Calculated properties

When Ru7Al (Fm-3m) is calculated with r²SCAN+rVV10, the volume per atom is 13.5 Å^3/atom.

We ran GGA-PBEsol on Y3PdAg2 (P-3m1) and found that its volume per atom is 22.2 Å^3/atom.

When Mg2ZnN2 (I4/mmm) is calculated with GGA-PBEsol, the volume per atom is 11.8 Å^3/atom.

When Al2PSb (P3m1) (+3% uniaxial strain along [11-20]) is calculated with PET-OMat-S (machine-learned potential), the volume per atom is 25.6 Å^3/atom.

We ran TM on Mg4ZnO5 (Immm) (at 4 GPa) and found that its volume per atom is 9.2 Å^3/atom.

When Sr3VPO8 (R3m) (at 10 GPa) is calculated with PET-OMAD-S (machine-learned potential), the volume per atom is 12.1 Å^3/atom.

When Ti3Co2Ga3 (P-62m) is calculated with HSEsol, the volume per atom is 13.7 Å^3/atom.

We ran revPBE0 on Pb4HgS5 (R-3m) and found that its volume per atom is 25.8 Å^3/atom.

When K2Li4BiAs (Pmm2) is calculated with PBEsol+D3, the volume per atom is 24.7 Å^3/atom.

We ran r²SCAN on TiCoAgCu (P4mm) (at 6 GPa) and found that its volume per atom is 13.3 Å^3/atom.

We ran r²SCAN on MnFeCoSi (F-43m) and found that its volume per atom is 10.8 Å^3/atom.

When CaLa2Ru (R-3m) is calculated with MS-PBEl, the volume per atom is 36.5 Å^3/atom.

When Sc2YAl2N5 (R-3m) is calculated with PET-MAD-S 1.6 (machine-learned potential), the volume per atom is 10.7 Å^3/atom.

We ran SCAN+rVV10 on MgPbSe2 (Pmn21) and found that its volume per atom is 26.4 Å^3/atom.

We ran GGA-PBEsol on CdMg3Se4 (R-3m) and found that its volume per atom is 20.8 Å^3/atom.

When KBrF2 (P63/mmc) is calculated with r²SCAN, the volume per atom is 23.9 Å^3/atom.